According to r2SCAN, W substituting for Ni at the coincidence interface of NiAl(110) with N-terminated wurtzite AlN(000-1) (solute at an Ni site, 2.7 Å from the interface plane, 0.93 nm² of interface per solute atom, matching 8:11 surface unit cells, rotated 12.4°, AlN at 3.7% and -2.7% strain) (remark: not checked against measurements; an idealized interface, with no sites tried inside the AlN) has a solute segregation energy, referenced to a substitutional site in bulk NiAl (negative values favour segregation) of -0.88 eV.
According to TASK on r2SCAN geometries, GaAs (F-43m) with Zr on 1.56% of the Ga sites (3.4×10²⁰ cm⁻³) (periodic array of neutral dopants, at the undoped r2SCAN lattice, no spin-orbit coupling) (remark: not checked against measurements) has a calculated center of gravity of the majority-spin in-gap impurity band relative to the valence-band maximum of 1.37 eV, a calculated offset from the valence band maximum to the bottom of the majority-spin in-gap dopant band of 1.27 eV, a calculated upper edge of the majority-spin impurity band in the gap, measured from the valence band maximum of 1.45 eV, an occupation of the spin-up (majority) impurity band in the bandgap of 50 %, a dopant (Zr) contribution to the spin-majority defect band in the gap of 70 % and a weight on the first coordination shell of Zr of the majority-spin impurity band (IB) within the bandgap of 4 %.
At the rev-vdW-DF2 level, the reaction HCOOH* + Cl* → HCOO* + HCl* on Ru(0001) precovered with 5.9 Cl per nm² (1.02 nm² cell) (remark: not checked against measurements) shows a surface reaction energy ΔE, each adsorbate in its own cell of 0.31 eV.
At the r2SCAN with semicore states level, an O atom (bonded to 1 In, 1 Ga and 2 Zn at 1.88 to 2.13 Å) in amorphous indium gallium zinc oxide with an atomic ratio of In:Ga:Zn = 1:3:2 (defect-free, melt-quenched sample 6) (remark: such values missed their lab check; a learned potential made the glass) shows a C_Q (e²qQ/h) of ¹⁷O of 1.85 MHz.